Calculated properties

Ti2NbCN2 (Imm2), at the lattice parameters of Zr2NbCN2 by DFT-PBEsol → average nearest-neighbor distance 2.213 Å, avg. NN distance at the Ti site (6 neighbors) 2.257 Å
SiC2 (P-3m1), +1% biaxial strain in the (0001) plane, other dimensions held by DFT-PBEsol → average nearest-neighbor distance 1.637 Å, minimum first-shell coordination distance d_min of Si 1.843 Å, maximum distance from Si to its first-shell neighbors 1.843 Å